Calculated properties

[SCAN] trigonal Al₂CNZr₄ in P3̄m1, No. 164, P_C defect, 1 in every 4 substituted: N(E) within ~0.4 eV of EF = 0.366 states/eV per atom
[CHGNet 0.3.0 (machine-learned potential)] trigonal Al₂B₃GaN₃P₃ in P31m, No. 157, (101̄0) facet, 4.8 Å thick: E_surf = 0.59 J/m²
[r2SCAN+rVV10] orthorhombic ordered WS₀.₅Se₁.₅ in Pmn2₁, No. 31, S_W (q = 0) defect (next to 6 Se), supercell size: 24 atoms, reference: pure elements (remark: doubtful: it includes the strain energy of another functional's geometry): formation energy E_f = 4.97 eV
[PW91] Al6SiGe in P-6m2: N(E) within ~0.4 eV of EF = 0.438 states/eV per atom
[PBE] trigonal Al₂InP₃ in P3m1, No. 156, V_Al (q = 0) defect (site 2 of 2), supercell of 24 atoms: mean outward relaxation of the nearest neighbours around the defect = 0.064 angstrom, maximum host-atom displacement = 0.115 angstrom
[HSE06] beta-tungsten disilicide: calculated band gap = 0.49 eV [experiment: WSi2 (hexagonal, P6222): band gap = 0.4 eV (film, thermal gap from intrinsic region above 800 K, metastable phase, sheet resistivity vs temperature)]
[PBE] hexagonal silicon dioxide in P6₂22, No. 180 (remark: doubtful): hole eff. mass (directional harmonic avg.) = 3.014 m0
[LDA] Bi2Te3 in R-3m (remark: doubtful: the gap is so narrow that the bands may be inverted): conduction-band effective mass = 0.08 m0 [experiment: electron mass = 0.58 m_e (tetradymite, density-of-states)]